{"compound": "post-perovskite CaPtO3", "method": "HSEsol", "E_f [eV per atom]": -1.72}
{"compound": "D019 LaAl3", "method": "MS2", "lattice parameter along the a axis [Å]": 6.648, "c-axis length [Å]": 4.578, "lab value": "a = 6.662, c = 4.609 Å (hexagonal, Mg3Cd type)"}
{"compound": "NaCl-type ThC", "method": "PET-OMATPES (a learned potential that was trained on r2SCAN), at its own relaxed structure and not DFT's", "volume per atom [Å³/atom]": 19.3}
{"compound": "matlockite-type BaClF", "space_group": "P4/nmm", "method": "r2SCAN meta-GGA", "vL [km s⁻¹]": 4.05, "transverse elastic wave velocity [km s⁻¹]": 2.14, "Debye temperature [K]": 249}